Computed values

W(110) (clean surface), O atom (in C6H15O3Si; bonded to C and Si) of reacted Si(OEt)4 (split into C6H15O3Si (on W) and C2H5O (on W)), θ = 0.88 nm⁻²; RPBE ΔSCF on r2SCAN+rVV10 geometries (remark: not checked against measurements; other products may be lower); core-level O 1s binding-energy shift (relative to O bonded to C and Si in gaseous Si(OEt)4, after adding the adsorbate-free surface's work function) -0.89 eV
the gas-phase dissociative electron attachment e⁻ + Nb(NEt2) → Nb⁻ + NEt2; PBE0-D3(BJ)//ωB97X-D3(BJ) (remark: not checked against measurements; an atom's spin-orbit lowering may be too small); thermochemical threshold at 0 K 2.84 eV
indium gallium zinc oxide (P2/m, no. 10), O_{i}–Ga_{Zn}, Ga and Zn ordered in rows, charge 0, spin 1/2, about C1 symmetry, nucleus: Zn with 6 O at 2.00 to 2.29 Å, 2.29 Å from the atom with the most spin; r2SCAN on HSE06 geometries (remark: this charge is never the stable one); eQV_zz/h (⁶⁷Zn) -9.58 MHz; site spin magnetisation (Voronoi-cell integration) 0.020 electrons
Ca4In2N (I41/amd), r2SCAN structure; HSE06 + Boltzmann transport with a constant mean free path (remark: the same calculation in r2SCAN missed its lab check; so anisotropic that a polycrystal's value can lie far from the mean); low-field ordinary Hall constant at 295 K for a field applied along the a direction (positive if hole-like) 15.0 ×10⁻¹⁰ m³/C; low-field ordinary Hall coefficient R_H at 295 K for B ∥ c 7.53 ×10⁻¹⁰ m³/C; 295 K ordinary Hall coeff. (low field, avg. over directions, − for electrons, + for holes) 12.5 ×10⁻¹⁰ m³/C
Hf(NEtMe)4 adsorbed on bare InP(110), coverage 0.68 × 10¹⁴ cm⁻², molecular state; r2SCAN+rVV10; Bader net charge on the adsorbed molecule or its fragments 0.09 e; ΔE_vac on adsorption -1.06 eV
tetragonal (P42/nmc) HfO2 with Ta on 6.25% of the cation sites and N on 3.12% of the anion sites, stress-free, one quasi-random Hf30Ta2O62N2 cell; r2SCAN+rVV10 (remark: this method missed its lab check; the tetragonal cell is distorted, and is tetragonal only on average); mean static dielectric constant at fixed strain 36.4; lowest eigenvalue of the clamped static dielectric tensor 19.1; median principal value of the static relative permittivity tensor, constant strain 39.4; largest principal static relative permittivity ε^S 50.6
Ge(100)-2×1 covered by OH and H (one each per dimer), same-side OH arrangement along the dimer row, reaction O-H* + WF6 → O-WF5* + HF (first ligand exchange), 1.28 nm² simulation cell; transition-state theory on RPBE//r2SCAN+rVV10 (remark: r2SCAN+rVV10 missed its lab check on barriers); log10 of the rate in s⁻¹ per unoccupied site for gas-phase reactant at 1 Torr crossing the barrier at 100 °C -13.4; log10 of the rate in s⁻¹ per unoccupied site for gas-phase reactant at 1 Torr crossing the barrier at 200 °C -10.4; log10 of the rate in s⁻¹ per unoccupied site for gas-phase reactant at 1 Torr crossing the barrier at 300 °C -8.5; log10 of the rate in s⁻¹ per unoccupied site for gas-phase reactant at 1 Torr crossing the barrier at 400 °C -7.1
SiH2F(a) → SiHF(a) + H(a) on the Si-terminated (110) face of Mo3Si; optB88-vdW//rev-vdW-DF2 (remark: the same calculation in rev-vdW-DF2 missed its lab check); intrinsic activation energy of the surface step, from the adsorbed reactant 0.23 eV
Si(100)-(2×1), with one H on each dimer atom versus methylated amorphous SiO2 (a model of SiOCH), with 2.8 Si-CH3 and 1.4 OH per nm², initial uptake of SiH2I2 after the inhibitor (dimethylamino)trimethylsilane (100 Pa; a full layer wherever it stays), precursor at 10 Pa; transition-state theory on ωB97M-V//r2SCAN+rVV10 (no better than guessing on published processes) (remark: r2SCAN+rVV10 missed its lab check on sticking probabilities; first steps on ideal surfaces, not a film's selectivity; one patch of a glass that a learned potential made; the limits are for a further step that takes 1 s or no time; the slab may have a lower form; this approach missed its lab check on selectivity; uptake on H-terminated Si is rough; uptake on SiOCH may be too low); lower bound on log10 of the ratio of the uptake rate on H-terminated Si to that on SiOCH at 250 °C -2.8; lower bound on log10 of the ratio of the uptake rate on H-terminated Si to that on SiOCH at 400 °C -1.9; lower bound on log10 of the ratio of the uptake rate on H-terminated Si to that on SiOCH at 550 °C -1.4; upper-bound log10 relative uptake rate on H-passivated Si with respect to SiOCH at 250 °C -1.3; upper-bound log10 relative uptake rate on H-passivated Si with respect to SiOCH at 400 °C -0.8; upper-bound log10 relative uptake rate on H-passivated Si with respect to SiOCH at 550 °C -0.4
copper (Fm-3m, no. 225), freestanding 0.48-nm-diameter nanowire oriented along the [111] direction, 10 atoms/cell, 300 K, I ∥ wire axis; RPBE on rescaled r2SCAN geometries (remark: not checked against measurements; partly reconstructed from the ideal cut); ballistic Landauer conductance 3.00 G₀; conductance per unit cross-section in the ballistic limit 1.19 ×10¹⁵ S/m²; per-area ballistic conductance ratio (G/A)/(G/A)_bulk 1.12; electrical conductivity normalized to the bulk value for the same constant relaxation time 1.07
amorphous TiO2 with 4.1 OH nm⁻² after the reaction O-H* + MoCl5 → O-MoCl4* + HCl, H2 adsorbed, surface cell area 1.46 nm², p = 10 Pa; transition-state theory on HSE06-D3(BJ)//r2SCAN+rVV10 (remark: not checked against measurements; one patch of a glass that a learned potential made); base-10 logarithm of the equilibrium fractional coverage of the intact adsorbate at 250 °C, without reactions -7.7
GaAs(110), with one OH on each top Ga and one H on each top As, etch step *Ga + *OH + HBr(g) → *Ga-Br + H2O(g) (HBr turning OH into H2O), in-plane supercell area: 1.35 nm2; RPBE//r2SCAN+rVV10 (remark: not checked against measurements; the surface is metastable, as it has a lower form); reaction energy from the separated reactants to the separated products -0.78 eV; energy of reaction from the isolated reactants to the adsorbed products, without desorption -0.93 eV; desorption energy (E_des) of the gas-phase product 0.15 eV
a-Si3N4 surface at coverages of 4.3 nm⁻² for NH2 and 4.3 nm⁻² for NH, N atom (bonded to 2 C and Mo; 1.8 Å above the adsorbate-free surface's top heavy atom) of intact adsorbed Mo(NMe2)4, θ = 0.86 nm⁻²; PBEsol ΔSCF on r2SCAN+rVV10 geometries (remark: not checked against measurements; one small patch, and a learned potential made the glass; the surface is metastable, as it has a lower form; partly dissociated, with a bond stretched by over 18%; a bond of the surface opens); core-level N 1s binding-energy shift (relative to N bonded to 2 C and Mo in gaseous Mo(NMe2)4) -0.51 eV
low-cristobalite SiO2(101) with 4.9 single silanol groups per square nanometre, reaction O-Si(SiCl3)Cl2* + NH3 → O-Si(SiCl3)Cl(NH2)* + HCl (co-reactant's ligand exchange; following O-H* + Si2Cl6 → O-Si(SiCl3)Cl2* + HCl; the grafted Si is bonded to one O of the surface; SiCl3 = trichlorosilyl), 1.63 nm² simulation cell; ωB97M-V//r2SCAN+rVV10 (remark: not checked against measurements); precursor-state adsorption energy before reaction (negative = bound) -0.87 eV; reaction energy from separated reactants to separated products 0.16 eV; energy of reaction from isolated reactants to adsorbed products, before any product desorbs -0.16 eV; E_des of the gaseous product 0.32 eV
aqueous half-reaction [VOCl(H2O)4]⁺ + e⁻ ⇌ [VCl(OH)2(H2O)3]; LC-ωPBE-D3(BJ)/SMD//B3LYP-D4 with no outer waters and a literature proton hydration energy (remark: the same calculation in ωB97M-V/SMD missed its lab check; the method's mean absolute error on like measurements is 0.44 V); standard electrode potential vs SHE 0.31 V
TlPd5P (P4/mmm, no. 123), relaxed using the r2SCAN functional; r2SCAN; mean Fermi velocity v_F 7.09 ×10⁵ m/s